DFT results

According to r2SCAN meta-GGA, Mn<sub>5</sub>SiB<sub>2</sub> [I4/mcm] has a width of the spectral range with hyperbolic behavior of 0.00 eV, a CIELAB chroma of 7, a L* of 79.5, a CIE a* of 0.00, a CIELAB b* of 7 and an E<sub>p</sub>,mid/E<sub>p</sub>,max of the three principal plasma energies of 0.86.
According to r2SCAN meta-GGA, TaGa<sub>2</sub> [Cmcm] has a width of the spectral range with hyperbolic behavior of 0.00 eV, a CIELAB chroma of 2, a L* of 74, a CIE a* of 1, a CIELAB b* of -2 and a minimum plasma energy over polarizations of 3.70 eV.
According to r2SCAN meta-GGA, Y<sub>3</sub>MnCo<sub>8</sub> [R-3m] has a width of the spectral range with hyperbolic behavior of 0.00 eV, a CIELAB chroma of 2, a L* of 81, a CIE a* of 1, a CIELAB b* of 2 and a minimum plasma energy over polarizations of 2.64 eV.
At the r2SCAN meta-GGA level, La<sub>8</sub>Ge<sub>5</sub>Te [I-4] shows a width of the spectral range with hyperbolic behavior of 0.00 eV, a CIELAB chroma of 2, a L* of 71, a CIE a* of 1, a CIELAB b* of -2 and a minimum plasma energy over polarizations of 1.41 eV.